Calculated properties

ZrIn2Sb (P4mm) | DFT (r2SCAN) | Zr-4d N(EF) per eV per Zr atom: 0.73 | In-5s N(EF) per eV per In atom: 0.077 | In-5p N(EF) per eV per In atom: 0.27 | Sb-5s N(EF) per eV per Sb atom: 0.049 | Sb-5p N(EF) per eV per Sb atom: 0.10
BaMg7Al5 (Imm2) | DFT (r2SCAN) | ρ × λ (worst axis): 21.0 ×10⁻¹⁶ Ω m²
ScZr₄Co₅ (P4/mmm) | DFT (r2SCAN) | d ln M/d ln V: 1.62 | bulk modulus: 126 GPa
Ba₂Pd₆ZnB (R3̄m) | DFT (r2SCAN) | ε″ (interband, 0.5 eV): 16 | ε″ (interband, 0.75 eV): 17 | ε″ (interband, 1 eV): 23 | ε″ (interband, 1.25 eV): 22 | ε″ (interband, 1.5 eV): 19 | ε″ (interband, 2 eV): 25
AgZnInF₆ (P3̄1c) | r2SCAN shifted to the HSE06 gap | ordinary refractive index at 589 nm: 1.54 | index of refraction for c-polarized light (589 nm): 1.52
Pd₅GaBi (P4/mmm) | DFT (r2SCAN) | ε″ (interband, 0.5 eV): 24 | ε″ (interband, 0.75 eV): 57 | ε″ (interband, 1 eV): 63 | ε″ (interband, 1.25 eV): 52 | ε″ (interband, 1.5 eV): 40 | ε″ (interband, 2 eV): 25
FeGa2S4 (I-42m) | DFT (r2SCAN) | occupied S 3p band center relative to the valence band maximum: -3.49 eV
Ba₄Ga₃Si₂₀ (Pm3̄n) | DFT (r2SCAN) | 5p orbital population per Ba atom (occupied states): 6.0 | band center ε_5p − EF of occupied Ba states: -14.74 eV | 4s orbital population per Ga atom (occupied states): 1.1 | band center ε_4s − EF of occupied Ga states: -7.94 eV | 4p orbital population per Ga atom (occupied states): 2.3 | band center ε_4p − EF of occupied Ga states: -4.52 eV
Rb2BaOs2O7 (I4/mmm) | DFT (r2SCAN) | average Rb Bader charge: 0.86 e | average Ba Bader charge: 1.59 e | average Os Bader charge: 2.30 e | average O Bader charge: -1.13 e
Ni₇Sn₈ (P2/m) | DFT (r2SCAN) | free-carrier plasma frequency: 4.13 eV | vF,rms: 5.54 ×10⁵ m/s | product of resistivity and mean free path: 17.3 ×10⁻¹⁶ Ω m² | min. plasma freq.: 2.62 eV | largest principal plasma frequency: 5.53 eV | electrical resistivity times electron mean free path (ρ·λ) for transport along the best axis: 10.3 ×10⁻¹⁶ Ω m²
K₄Au₂IBr (P2/m) | r2SCAN+rVV10 shifted to the HSE06 gap | long-wavelength refractive index: 1.94 | high-frequency relative permittivity: 3.76 | refractive index at 589 nm: 2.06 | birefringence in the long-wavelength limit: 0.030 | refractive-index anisotropy at 589 nm: 0.065 | Abbe no.: 9.5
C₉H₆N₂O₅ (P1̄) | r2SCAN with spin–orbit coupling | spin-splitting energy ΔE (VB): 0.00 meV | k-linear spin-splitting coefficient of the valence band: 0.00 eV Å | spin splitting of the conduction band: 0.00 meV | SOC-induced spin-splitting parameter α (conduction band): 0.00 eV Å